Calculated properties

HSE06 gives palladium aluminum tantalum selenide (Pd3AlTaSe4) (P-43m, No. 215) a theoretical Eg^dir of 0.80 eV and a theoretical band-gap energy (incl. SOC) of 0.38 eV.
the study of a defect (r2SCAN, against HSE06's band edges) predicts that Cl(i) in monoclinic barium disilicate has a defect formation enthalpy at mid-gap EF under the growth conditions most favourable to the defect of 1.65 eV and a formation energy of interstitial Cl at mid-gap, referenced to elemental Cl of 0.29 eV.